DFT results

| formula | space group | theory | remark | result |
|---|---|---|---|---|
| monoclinic Cd2Mg4SOTe4 | C2 | AK13 | doubtful | orientationally averaged effective hole mass (harmonic average) 0.652 m₀ |
| K3AgBr2 | I4/mmm | MACE-MPA-0 (machine-learned potential) | - | elastic stiffness coefficient c44 3.74 GPa; Poisson's ratio (Hill) 0.286; longitudinal sound velocity vl (polycrystalline) 2.604 km s⁻¹; speed of sound (shear waves, polycrystal) 1.425 km s⁻¹; elastic-constant Debye temperature TD 139.0 K |
| rhombohedral ordered TiPtSn0.5Si0.5 | R3m | PBE0 | - | computed minimum vertical band gap 2.413 eV |
| rock-salt GaTe | Fm-3m | WC | - | D(E) averaged from about 0.2 eV below to about 0.2 eV above EF 0.416 states/eV per atom; avg. Fermi velocity vF 11.06 10⁵ m/s |